Simulation summary

Compound  Symmetry  Functional  Result
C10H5ClO3  P-1, #2  r2SCAN+D3(BJ)  lattice constant a 3.800 Å; lattice constant b 5.876 Å; lattice constant c 18.26 Å; density 1.710 g/cm³; mean distance to the nearest neighbour 1.216 Å
ZrTi5AlAs2  Amm2  PET-OMAD-S (machine-learned potential)  energy of formation -0.6 eV/atom